{"formula": "4H-silicon carbide", "case": "Ru_Si defect, 4H polytype, charge -1, spin 1/2, on the hexagonal site of Si, about Cs symmetry, nucleus: C with 3 Si at 1.83 Å and 1 Ru at 2.07 Å, 2.07 Å from the atom with the most spin", "xc": "r2SCAN on HSE06 geometries", "remark": "in a test radical the isotropic part was over 25% off the all-electron value", "isotropic ¹³C hyperfine coupling a [MHz]": 21.8, "axial ¹³C hyperfine coupling b (A∥ = a + 2b) [MHz]": 7.56}